First-principles data

Calculations on CrHfSi2C4 in P3m1 with rMS-RPBEl (remark: doubtful: the gap is so narrow that the bands may be inverted) yield an electron effective mass of 0.16 m₀.